Calculations on a lithium-for-zinc substitution in ZnInSn (F-43m) (1 in every 8 substituted) with SevenNet-l3i5 (machine-learned potential) yield a substitution energy of -0.63 eV.